First-principles data

CsBiF4 in P21 | HSE06 with spin-orbit coupling | Rashba parameter at the valence band maximum (HSE06) 0.11 eV Å | HSE06-calculated overall uniaxial share of spin polarisation at the conduction band edge 100 % | direct–fundamental bandgap difference ΔEg in HSE06 with SOC 0.02 eV | overall weight of one spin axis in the VB-edge spin texture with the HSE06 hybrid functional 81 % | valley splitting at the valence band maximum (HSE06) 0.000 meV
Ge2Ni2Y in I4/mmm, tetragonal | r²SCAN | density 7.34 g/cc | decomposition energy ΔEd (compound minus competing phases) -46 meV atom⁻¹ | E_coh per atom 4.95 eV/atom | DOS at the Fermi level 0.61 per eV per atom
Cu2Rb2S4Zr in C2/m, monoclinic | HSE | calculated electronic band gap 0.9 eV
As2BaCdSn in Cmc21, orthorhombic | r2SCAN, of the electrons alone, at long wavelengths | refractive index anisotropy (Δn) 0.233 | refractive index n 3.380
LaN2 in C2/c, monoclinic | isotropic Eliashberg theory in PBEsol | Tc (isotropic Migdal–Eliashberg) 0.6 K
BiCl6CuLi2 in R3, rhombohedral | r²SCAN | high-frequency relative permittivity 3.85
BaBr2O6 in Cm, monoclinic | optB86b-vdW | density 3.82 g/cc
B2K3Nb3O12 in P31m, trigonal | r2SCAN+rVV10 | total magnetic moment per atom 0.0 μ_B/atom
Lu2SnTe4 in Fd-3m, cubic | r2SCAN+rVV10 | atomic volume 36 Å³/atom
Hf2PdTa5 in P4/mmm, tetragonal | GGA-PBE | calculated electronic band gap 0.0 eV
CrPS in Pmn21, orthorhombic | r2SCAN+rVV10 | average electron effective mass 0.82 m0
I3LiSn in R-3, rhombohedral | optB86b-vdW | total magnetic moment per atom 0.0 μ_B/atom
Al2NO3Sc in R3m, rhombohedral | r²SCAN (remark: without LO-TO splitting) | highest Γ-point phonon frequency 756 cm-1
Na6OS2 in P-62m, hexagonal | r²SCAN | formation energy per atom -1.2 eV/atom
CuGaSi2As4 in Pc | r²SCAN | hole effective mass in the lightest direction 0.45 m0 | hole effective mass in the heaviest direction 0.88 m0 | density of states effective mass of holes mdh 0.75 m0 | energy separation between the highest and second-highest valence bands at the VBM k-point 0.02 eV | smallest separation ΔE_min to the next band for near-edge hole states 0.00 eV | depth of the highest opposite-spin valence state below the valence band maximum 0.00 eV
Rb2MgH2F2 in I4/mmm | r²SCAN | density 3.39 g/cc | decomposition energy ΔEd (compound minus competing phases) 21 meV atom⁻¹